{"formula": "rubidium hydroxide", "sg": "Pnma, No. 62", "measured": "RbOH (P21/m): formation enthalpy = -418.2 kJ/mol (298.15 K)", "xc": "r2SCAN", "heat of formation [eV/atom]": -1.39}
{"formula": "TiSeS", "sg": "P2₁/m, No. 11", "xc": "rev-vdW-DF2", "heat of formation [eV/atom]": -1.27}
{"formula": "Al₂Be₃Co", "sg": "R3̄m, No. 166", "xc": "r2SCAN", "heat of formation [eV/atom]": -0.29}
{"formula": "TlNaF₄", "sg": "P4/mmm, No. 123", "xc": "r2SCAN", "heat of formation [eV/atom]": -2.38}